First-principles data

Crystal & Symmetry & Method & Result \\
\hline
NiN$_2$S$_2$ & C2/m & r²SCAN+rVV10 shifted to the HSE06 gap & calculated onset above band gap 0.46 eV; onset of direct absorption at 10 per μm 1.58 eV; efficiency of an ideal solar cell 0.5 μm thick by direct absorption 19.7 % \\
Na$_4$CaSi$_2$Te$_6$ & C2 & r²SCAN+rVV10 shifted to the HSE06 gap & calculated onset above band gap 0.31 eV; onset of direct absorption at 10 per μm 3.29 eV; direct absorption at 589 nm 0.00 per μm; efficiency of an ideal solar cell 0.5 μm thick by direct absorption 4.6 % \\